Simulation summary

compound, space group, system, functional, remark, result
monoclinic As2Se3, "C2/m, monoclinic", Ru interstitial (Ru_i), G₀W₀@r2SCAN + r2SCAN+rVV10 relaxation energies, a lower state may be missing; less sure for a partly filled d or f shell; not converged with the cell's size; not checked against measurements, (0/2+) charge transition level above the VBM 0.52 eV
zincblende SiGe, -, "vacant Si site (Va_Si), an ordered alloy, charge +1, spin 1/2, about C3v symmetry, nucleus: Ge with 3 Si at 2.41 Å, with the most spin", HSE, sensitive to the k-mesh, local spin population from Voronoi analysis 0.429 electrons; s-orbital spin population in the atom's PAW sphere 0.053 electrons; integrated p spin density inside the atomic PAW sphere 0.193 electrons; Nd↑ − Nd↓ in the atom's PAW sphere -0.001 electrons
O2 on N's site in free-standing monolayer h-BN, -, -, dielectric-dependent range-separated hybrid r2SCAN, the conduction band edge is a weakly bound state; such values missed their lab check, (0/+) charge transition level below the CBM 6.29 eV; (−/0) charge transition level below the CBM 4.06 eV
"H-terminated Si(100)-(2×1), one H per surface dimer atom", -, "full inhibitor layer of acetic acid (bound by AcOH + H* → C2H3O2* + H2), in-plane cell area 1.18 nm², areal density of 6.8 molecules/nm²", ωB97M-V//r2SCAN+rVV10, r2SCAN+rVV10 missed its lab check on layers' densities and losses; this layer may not form, mean energy of reaction per molecule -0.77 eV; reaction energy for refilling the vacancy left by the most weakly bound molecule -0.77 eV
amorphous InGaZnO4, -, "O atom (bonded to 2 In, 1 Ga and 1 Zn; 3.26 Å from the defect) at interstitial H (charge +1; as a hydroxyl; nearest metals Zn at 2.5 Å, Ga at 2.5 Å, In at 2.6 Å, In at 3.4 Å and In at 3.4 Å)", r²SCAN, "not checked against measurements; a learned potential made the glass; without the cell's charged background, about 0.2 eV higher per unit of positive charge; with the core hole its sign may differ", O 1s BE shift (initial state only) vs. mean O BE of the defect-free film 0.17 eV; initial-state O 1s core-level shift (CLS) from the same atom's binding energy in the pristine structure 0.01 eV
gas-phase ion-pair formation e⁻ + SiMe(OH)2 → SiMe(OH)⁺ + OH⁻ + e⁻, -, -, r2SCAN-D4//ωB97X-D3(BJ), not checked against measurements, minimum energy thermochemically required for the reaction at 0 K 10.40 eV
Ga_Ti in a-Ti42C17N41, -, site-averaged, RPBE on r2SCAN geometries, not checked against measurements; a learned potential made the glass; some hops end in hardly any well; some hops differ from the host atom's; sites were chosen for an easy hop of the host's atom, vacancy-hop activation energy relative to Ti self-diffusion (migration barrier difference minus binding energy) -1.23 eV
the gas-phase reaction LaCp3(thf) → LaCp3 + THF, -, thf: tetrahydrofuran, a collision-limit estimate on ωB97M-V//PBE0-D3(BJ), not checked against measurements, log₁₀ of the upper-bound high-pressure-limit rate coefficient in s⁻¹ at 200 °C 9.6; log₁₀ of the upper-bound high-pressure-limit rate coefficient in s⁻¹ at 300 °C 11.2; log₁₀ of the upper-bound high-pressure-limit rate coefficient in s⁻¹ at 400 °C 12.3
gaseous SeBr4, -, name: selenium tetrabromide, CCSD(T)//ωB97X-D3(BJ), not checked against measurements, IE_v 9.42 eV; adiabatic ionisation potential (AIP) for forming the rearranged cation 8.58 eV; E(neutral) − E(anion) with both at the neutral equilibrium geometry 2.41 eV; electron affinity E(optimized neutral) − E(optimized anion) 3.72 eV; VDE (anion) 4.44 eV
gaseous Si(iBu)Cl3, -, name: trichloro(isobutyl)silane, ωB97M-V without VV10//ωB97X-D3(BJ), -, dipole moment 2.23 D
gas-phase dissociative electron attachment e⁻ + GaH3(NCMe) → GaH2(NCMe) + H⁻, -, NCMe: acetonitrile, r2SCAN-D4//ωB97X-D3(BJ), not checked against measurements, minimum energy thermochemically required for the reaction at 0 K 2.67 eV
"restructured, hydroxylated h-La2O3(0001) surface bearing OH, after OH-to-F exchange at 10.0 sites per nm²", -, "reaction OH(surface) + HF(g) → F(surface) + H2O(g), 1.20 nm² surface cell", rev-vdW-DF2//r2SCAN+rVV10, "not checked against measurements; a rebuilt layer, which a real surface needn't reach", average ΔE of reaction over the coverage range from zero to the present coverage -0.75 eV; average reaction energy from 7.5 per nm² to this coverage -0.64 eV
conversion of the ring species cyclo[CCHCH2CHCHCHCH2CH]* to cyclo[CCCH2CHCHCHCH2CH]* with release of H* onto Rh(111), -, -, rev-vdW-DF2, not checked against measurements, ΔEr (each adsorbed species calculated separately) -0.12 eV
TiClI⁺ formation from gas-phase TiCl2I (e⁻ + TiCl2I → TiClI⁺ + Cl + 2e⁻), -, -, CCSD(T)//ωB97X-D3(BJ), not checked against measurements, minimum energy thermochemically required for the reaction at 0 K 12.43 eV
Al(N(CH3)2)2(CH3) adsorbed on Al-terminated γ-TiAl(110), -, -, rev-vdW-DF2, this method missed its lab check, "adsorption energy E_ads (negative = bound) -2.65 eV; formation energy relative to Al(s), CH4(g), NH3(g) and H2(g) 1.26 eV"
monoclinic HfO2, "P2_1/c, monoclinic", "F atom occupying an O lattice site paired with the N interstitial (F_O–N_i), charge +1, spin 1/2, on the O site with 3 Hf at a mean 2.08 Å, about C1 symmetry, nucleus: Hf with 6 O at 2.11 to 2.21 Å, 1 N at 2.20 Å and 1 F at 2.26 Å, 2.2 Å from the atom with the most spin", DD-PBE0 on HSE06 geometries, this charge is never the stable one; the isotropic part lacks core polarization, ¹⁷⁷Hf Fermi contact hyperfine interaction -12.6 MHz; axial hyperfine constant b of hafnium-177 with A∥ = a + 2b 0.59 MHz
"surface reaction CH3CH(CH3)CH3_ads → CH3CH(CH2)CH3_ads + H_ads on NiAl(110), Al/Ni termination", -, -, RPBE//rev-vdW-DF2, "the reactant is unbound in this method, so this means little", activation barrier relative to the adsorbed reactant 1.61 eV
polar orthorhombic (Pca21) HfO2 with Lu on 12.5% of the cation sites and Nb on 12.5% of the cation sites, -, "stress-free, one quasi-random Hf24Lu4Nb4O64 cell", r²SCAN, not checked against measurements, unit-cell edge length a 5.258 angstrom; lattice parameter b 5.037 angstrom; unit-cell parameter c 5.071 angstrom
gaseous Mn(EtCp), -, name: (ethylcyclopentadienyl)manganese, B2GP-PLYP-D3(BJ)//ωB97X-D3(BJ), -, IE_v 6.78 eV
Ga(OH)F(H2O)–OGa(OH)2(H2O) in aqueous solution, -, "before any attack on the bond shown by the dash, its lowest tautomer has a proton moved", B3LYP-D4/C-PCM, -, interatomic distance r(Ga-O) for the bond to the departing group 1.920 angstrom
"initially bare TiN(100), then modified (added Cl: 1.4 per nm²)", -, "recoil ejection of Cl from the surface, kick along the outward normal to the Cl atom, which has 1 Cl-Ti bond to the surface and is outermost, 0.71 nm² cell at 0 K, one trajectory after a recoil of 4.477 eV", r2SCAN molecular dynamics, the fragment may still share charge with the slab where its flight was stopped, local magnetic moment in the atomic spheres of the Cl at 10.5 fs 0.00 μB; local magnetic moment in the atomic spheres of the Cl at 22.88 fs 0.00 μB; local magnetic moment in the atomic spheres of the Cl at 37.06 fs 0.00 μB; local magnetic moment in the atomic spheres of the Cl at 50.33 fs 0.00 μB; local magnetic moment in the atomic spheres of the Cl at 67.17 fs 0.00 μB
"monoclinic HfO2 (space group P21/c) with 6.25% Ce on the cation sublattice, the dopants stacked plane by plane in adjacent cation planes perpendicular to the c axis of the polar phase", -, "no external stress, supercell composition Hf30Ce2O64", GGA-PBEsol, -, "⟨ε^S⟩, static relative permittivity 19.1; ε_min^S (static, smallest principal value) 15.9; intermediate principal static κ at fixed strain 19.8; ε_max^S (static, largest principal value) 21.8"
the gas-phase reaction Ti(N(CH3)2)4 + Si(OH)(NH2)3 → Ti(OSi(NH2)3)(N(CH3)2)3 + HN(CH3)2, -, second reactant: a molecular model of a silanol on nitride; surface modeled: silicon nitride, ωB97X-D3(BJ), -, r(Ti–N) of the reacting bond in the first reactant 1.90 angstrom; MBO of the reacting Ti–N bond in reactant 1 0.96; net charge on the Ti atom in reactant 1 by Hirshfeld partitioning 0.51 e; d(H–O) of the reacting bond in the second reactant 0.96 angstrom; Mayer bond order (MBO) of the reactive H–O bond in the second reactant 0.94
beta-Si3N4, -, "H interstitial (H_i), charge +1, atom: N with 1 H at 1.08 Å and 3 Si at 1.83 Å, 1.1 Å from the defect", r2SCAN ΔSCF, such values missed their lab check, N 1s BE shift referenced to the same crystallographic site in the pristine host 2.25 eV; N 1s core-level shift with respect to the site-averaged pristine bulk value 1.95 eV; initial-state contribution to the N 1s core-level shift relative to the same site in the perfect crystal 2.24 eV; final-state relaxation contribution to the N 1s BE shift from the perfect-lattice value at the same site 0.01 eV
a-In–Ga–Zn–O with cation ratio In:Ga:Zn = 1:1:2, -, "O atom (bonded to 2 In and 2 Zn; 2.92 Å from the defect) at an O vacancy holding two H (charge +2; as one H on metal and a hydroxyl; the missing O was bonded to 1 In and 3 Zn; nearest metals Zn at 2.0 Å, Zn at 2.0 Å, In at 2.1 Å, Zn at 2.4 Å and Zn at 3.6 Å)", HSE06 on r2SCAN geometries, such values missed their lab check; a learned potential made the glass, ¹⁷O quadrupolar coupling constant C_Q -3.59 MHz
cyclic surface species [C(C(CH2)(CH3))CHCHC(CH3)(O)CHCH] on Ru(10-11), -, -, rev-vdW-DF2, -, shortest C–Ru bond length between adsorbate and surface 2.13 angstrom; shortest O–Ru bond length between adsorbate and surface 2.03 angstrom; longest C-C bond length in the adsorbate 1.53 angstrom; r(C–O) within the adsorbate 1.46 angstrom
O⁺ fragment ion production via e⁻ + MoO(OH) → Mo(OH) + O⁺ + 2e⁻ in the gas phase, -, -, PBE0-D3(BJ)//ωB97X-D3(BJ), not checked against measurements, minimum energy thermochemically required for the reaction at 0 K 20.22 eV
"rearranged form of bare C54-TiSi2(001), after adsorbing 7.7 Cl per nm²", -, "removal of one surface atom as SiCl4(g), 1.57 nm² surface cell", RPBE//r2SCAN+rVV10, "not checked against measurements; a rebuilt layer, which a real surface needn't reach; an upper bound", "E_removal (easiest site found, any ligands from the surface) 0.37 eV"
wurtzite GaN, "P6_3mc, hexagonal", "O atom occupying a N lattice site paired with a vacant Ga site (O_N–Va_Ga), charge +1, spin 3/2, about Cs symmetry, nucleus: Ga with 4 N at 1.93 to 1.95 Å, 1.94 Å from the atom with the most spin, mean of 2 alike", r2SCAN on HSE06 geometries, a state with opposed spins is lower; the ground state is unsure; the isotropic part lacks core polarization; in a test radical the isotropic part was over 25% off the all-electron value, ⁶⁹Ga isotropic hyperfine coupling -35.3 MHz; anisotropic part (A∥ − a_iso)/2 of the ⁶⁹Ga hyperfine interaction 0.46 MHz
amorphous hydrogenated silicon-rich nitride (SiN:H) with 13 atomic percent hydrogen (simulation cell Si52N56H16), -, "reaction Si-H + H2O → Si-OH + H2 of one molecule with one Si-H bond, at one 1.49 Å bond picked as typical, with the attacked Si bonded to 1 H, 1 N and 2 Si, and the leaving H to 1 Si", r2SCAN+rVV10, the glass is a bond-switching model, "change in zero-point energy on forming the prereaction complex from the gas-phase molecule and the empty glass 0.08 eV; ZPE correction to the barrier measured from the separated reactants (free gas and empty glass) 0.00 eV; ZPE correction to the reaction energy (relative to the free gas and the empty glass, by-product removed to the gas phase) -0.12 eV"
gas-phase dissociation W(vinyl)F5⁺ (rearranged) → WF5⁺ + C2H3, -, -, ωB97M-V//ωB97X-D3(BJ), not checked against measurements, D(0 K) 2.23 eV
perovskite cell of 8 SrTiO3 units with 4 of its strontium atoms replaced by calcium, -, "one quasi-random cell, (001) film clamped to the lattice of SrVO3, space group Pm", GGA-PBEsol, not checked against measurements; for one orientation of the dopants, "lowest optical phonon frequency at q = 0 (40-atom cell, no non-analytic correction) 38 cm-1; frequency of the hardest optical Γ mode in the 40-atom cell with no LO-TO correction 829 cm-1"